HSE06+BSE predicts that AlS (aluminum monosulfide) (R-3m) has a binding energy of the lowest direct exciton of 0.444 eV, an energy of the lowest bright exciton of 2.847 eV and a refractive index at 589 nm with excitons of 2.672.

HSE06+BSE gives hafnon (hafnium silicate) (uniaxial strain ∥ [001]: +1.5%, transverse dimensions constant) a binding energy of the lowest direct exciton of 1.008 eV, an energy of the lowest bright exciton of 6.535 eV and a refractive index at 589 nm with excitons of 2.018.

HSE06+BSE gives CsMgCl3 (cesium magnesium chloride) (Pm-3m) (cell parameters taken from CsCdCl3) a binding energy of the lowest direct exciton of 0.799 eV, an energy of the lowest bright exciton of 4.311 eV and a refractive index at 589 nm with excitons of 1.819.

G0W0+BSE gives SrTa2O6 (strontium metatantalate) (P-31m) a binding energy of the lowest direct exciton of 1.313 eV, an energy of the lowest bright exciton of 5.167 eV and a refractive index at 589 nm with excitons of 2.018.

HSE06+BSE predicts that Ba2YTaO6 (barium yttrium tantalate) (C2/m) has a binding energy of the lowest direct exciton of 0.782 eV and a refractive index at 589 nm with excitons of 2.132.

G0W0+BSE predicts that cubic barium zirconate has a binding energy of the lowest direct exciton of 0.507 eV and a refractive index at 589 nm with excitons of 2.111.

HSE06+BSE gives CdSiF6 (R-3) ((10-10) plane strained biaxially by +1%) a binding energy of the lowest direct exciton of 1.642 eV, an energy of the lowest bright exciton of 6.279 eV and a refractive index at 589 nm with excitons of 1.462.

HSE06+BSE gives TiSnO4 (I-4m2) a binding energy of the lowest direct exciton of 0.777 eV and a refractive index at 589 nm with excitons of 2.292.